Q: What does DFT-PBEsol give for In<sub>3</sub>Co<sub>4</sub>Mg (space group #123)?
A: The formation energy is 0.07 eV/atom.

Task: estimate the hybrid DFT (HSE06) result for TlCs<sub>2</sub>As (space group #38).
Answer: formation energy -0.33 eV/atom

Q: What does MACE-MPA-0 (machine-learned potential) give for Ir<sub>2</sub>YB<sub>2</sub> (space group #70) (remark: doubtful: it relaxed to a cell whose proportions differ from the given one's by over 8%)?
A: The formation energy is -0.75 eV/atom.

Q: What does DFT (r2SCAN) give for Pd<sub>2</sub>Co<sub>3</sub>Si<sub>5</sub> (space group #12)?
A: The formation energy is -0.26 eV/atom.